| Crystal | Space group | System | Method | Remark | Result |
|---|---|---|---|---|---|
| rhombohedral TiVN2 | R-3m | - | WC | - | density of states within about 0.2 eV of the Fermi level 0.542 states/eV per atom; mean Fermi velocity 4.717 10⁵ m/s |
| Y2C electride | R-3m | +1.5% biaxial strain in the (10-10) plane, other dimensions held | WC | - | density of states within about 0.2 eV of the Fermi level 0.943 states/eV per atom; mean Fermi velocity 2.153 10⁵ m/s |
| tetragonal Fe2Co5Ni | I4/mmm | uniaxial strain ε = -2% along [001] | LDA | - | density of states within about 0.2 eV of the Fermi level 1.333 states/eV per atom; spin polarisation near the Fermi level -15.62 %; largest spin moment on one atom 2.309 μB; magnetocrystalline anisotropy (positive for an easy axis) -0.031 meV/atom; magnetocrystalline anisotropy per volume (positive for an easy axis) -0.494 MJ/m³; orbital moment of the most magnetic element 0.050 μB |
| Pd2Se3 | R-3m | - | r2SCAN | - | density of states within about 0.2 eV of the Fermi level 0.522 states/eV per atom |
| orthorhombic Ti2ZnGa3 | Cmmm | uniaxial strain ε = -0.5% along [100] | HSE06 | - | density of states within about 0.2 eV of the Fermi level 0.307 states/eV per atom |
| Hf4Ru3Zn | P4/mmm | on the lattice of Hf4Fe3Zn | r2SCAN | - | density of states within about 0.2 eV of the Fermi level 0.213 states/eV per atom; shear modulus (Hill average) 113.7 GPa; Young's modulus (Hill average) 295.0 GPa; elastic constant C11 432.8 GPa; elastic constant C12 152.4 GPa; elastic constant C13 168.9 GPa |
| L12 Pt3Sn | Pm-3m | +5.4% [110]/[001] shear strain | r²SCAN+SOC | - | density of states within about 0.2 eV of the Fermi level 0.322 states/eV per atom; mean Fermi velocity 2.664 10⁵ m/s; energy relative to the unstrained cell 10.90 meV/atom; shear stress 3.983 GPa |
| orthorhombic La4AsPTe2 | Pmm2 | - | optB88-vdW | - | density of states within about 0.2 eV of the Fermi level 0.328 states/eV per atom |
| trigonal TlPtBiO6 | P312 | - | r2SCAN | - | density of states within about 0.2 eV of the Fermi level 0.148 states/eV per atom |
| cubic MnAuCoGe | F-43m | fixed MnRhCoGe cell | r²SCAN-L | - | density of states within about 0.2 eV of the Fermi level 0.892 states/eV per atom; mean Fermi velocity 3.182 10⁵ m/s; spin polarisation near the Fermi level -50.42 %; largest spin moment on one atom 3.522 μB |
| rhombohedral In2Al2P3Sb | R3m | biaxial ε∥ = -1%, (11-20) plane | LDA | - | density of states within about 0.2 eV of the Fermi level 0.072 states/eV per atom |
| Ru3Ir2NiAl2 | P4/mmm | - | PBEsol | - | density of states within about 0.2 eV of the Fermi level 0.709 states/eV per atom |
| orthorhombic CuNi2AuIn2 | Cmmm | fixed PdNi2AuIn2 cell | TPSS | - | density of states within about 0.2 eV of the Fermi level 0.591 states/eV per atom |
| Ti3NbCo4 | R-3m | - | PBEsol | - | density of states within about 0.2 eV of the Fermi level 0.999 states/eV per atom; spin polarisation near the Fermi level 5.05 %; largest spin moment on one atom 0.330 μB |
| tetragonal Ru2NiPdSi2 | P4/mmm | - | r2SCAN | - | density of states within about 0.2 eV of the Fermi level 0.742 states/eV per atom; shear modulus (Hill average) 91.64 GPa; Young's modulus (Hill average) 241.1 GPa; elastic constant C11 324.9 GPa; elastic constant C12 172.7 GPa; elastic constant C13 157.3 GPa |
| tetragonal NiAu5Ag2 | I4/mmm | - | LDA | - | density of states within about 0.2 eV of the Fermi level 0.398 states/eV per atom |
| monoclinic ZrPt3Ge2Si2 | Pm | fixed ZrNi3Ge2Si2 cell | HSE06 | - | density of states within about 0.2 eV of the Fermi level 0.293 states/eV per atom |
| orthorhombic ZrTa2NiSi4 | Pmm2 | pressurized to 3 GPa | HSE12s | doubtful | density of states within about 0.2 eV of the Fermi level 0.318 states/eV per atom |
| tetragonal Mg3Pd4Al | I4/mmm | - | WC | - | density of states within about 0.2 eV of the Fermi level 0.394 states/eV per atom |
| rhombohedral GeBi2Se4 | R-3m | biaxial ε∥ = -1.6%, (0001) plane | PBEsol | - | density of states within about 0.2 eV of the Fermi level 0.444 states/eV per atom; energy relative to the unstrained cell 2.678 meV/atom; mean in-plane stress, positive in tension -0.939 GPa |
| La3Ru2NiSn3 | P-62m | - | r2SCAN | - | density of states within about 0.2 eV of the Fermi level 0.602 states/eV per atom |
| orthorhombic AgIrCu2Al2 | Fmm2 | fixed RuIrCu2Al2 cell | HSE06 | - | density of states within about 0.2 eV of the Fermi level 0.242 states/eV per atom |
| monoclinic W4Ir3RhCo2 | C2 | - | rMS-RPBEl | doubtful | density of states within about 0.2 eV of the Fermi level 0.792 states/eV per atom |
| tetragonal Mg6SnAl | P4/mmm | biaxial ε∥ = +1.5%, (100) plane | vdW-DF2 | - | density of states within about 0.2 eV of the Fermi level 0.442 states/eV per atom; energy relative to the unstrained cell 2.082 meV/atom; mean in-plane stress, positive in tension 0.915 GPa |
| MoN | Pnma | -0.8% uniaxial strain along [001] | MGGAC | - | density of states within about 0.2 eV of the Fermi level 0.365 states/eV per atom |
| monoclinic Ta2Te3 | C2/m | uniaxial strain ε = -0.5% along [010] | rev-vdW-DF2 | - | density of states within about 0.2 eV of the Fermi level 0.480 states/eV per atom; energy relative to the unstrained cell 0.173 meV/atom; uniaxial stress, positive in tension -0.364 GPa |
| rhombohedral Co2NiSi2 | R3m | - | PBEsol | - | density of states within about 0.2 eV of the Fermi level 0.479 states/eV per atom |
| tetragonal ScTiNi2 | P4/mmm | - | HSE06 | - | density of states within about 0.2 eV of the Fermi level 0.573 states/eV per atom; mean Fermi velocity 5.601 10⁵ m/s |
| hexagonal Ba2Zn2GeSn | P-6m2 | - | r2SCAN | - | density of states within about 0.2 eV of the Fermi level 0.220 states/eV per atom |
| monoclinic Ta2RhTe6 | C2/m | - | optB86b-vdW | - | density of states within about 0.2 eV of the Fermi level 0.547 states/eV per atom |
| trigonal Pd2Zn3 | P-3m1 | +3% (0001) biaxial strain, out-of-plane dimension fixed | PBEsol | - | density of states within about 0.2 eV of the Fermi level 0.374 states/eV per atom; energy relative to the unstrained cell 19.65 meV/atom; mean in-plane stress, positive in tension 6.878 GPa |
| hexagonal Mg2NiAl | P6_3/mmc | uniaxial strain ε = -0.75% along [1-100] | HSE06 | - | density of states within about 0.2 eV of the Fermi level 0.256 states/eV per atom; energy relative to the unstrained cell 0.174 meV/atom; uniaxial stress, positive in tension -0.615 GPa |